Crystal; System; Method; Remark; Core-level C 1s binding-energy shift (relative to C bonded to 3 H and N in gaseous SiH(NMe2)3) [eV]
α-cristobalite SiO2(101) with 4.9 single silanols per nm²; "C atom (in C2H6NSi; bonded to 2 H, N and Si) of the adsorbed product of the step O-SiH(NMe2)2* → O-SiH(NMeCH2)* + HNMe2 (earlier: SiH(NMe2)3 binds at O-H and loses NMe2 as HNMe2), coverage 0.61 per nm²"; PBEsol ΔSCF on r²SCAN+rVV10 geometries; "not checked against measurements; the product may have lower forms"; -0.32